Crystal; Space group; Functional; Remark; Result
cubic perovskite BaSiO3; Pm-3m; optPBE-vdW; without LO-TO splitting; highest zone-center phonon frequency 494 cm⁻¹
rhombohedral NiPtO3; #148; PBEsol+SOC; -; "largest spin moment on one atom 1.406 μB; largest orbital moment on one atom, in size 0.087 μB"
cubic Cs3TeO4H; #215; B1WC; -; calculated band gap 1.9 eV
Ca4Pd4MgZn; C2/m; PBEsol; -; formation energy -0.6 eV per atom